Calculated properties

Compound & Space group & System & Functional & Remark & Result \\
\hline
tetragonal Sr2ZnMoO6 & - & - & r²SCAN+rVV10 & - & formation energy -2.65 eV/atom \\
In2MoO6 & P321 & - & r²SCAN+rVV10 & - & net magnetic moment 0.00 μB/atom \\
CoAsS & P213 & (221) surface, no spin & DFT (r2SCAN) & may be polar & surface energy 1.54 J/m2 \\
tetragonal spinel Mn2TiO4 & - & - & hybrid DFT (HSE06) & - & calculated band gap 2.61 eV \\